Calculated properties

Calculations on ordered PbS₀.₅Se₀.₅(112̄0) (P3m1) (d_slab = 10.1 Å) with GGA-PBEsol yield a specific surface energy of 0.15 J m⁻².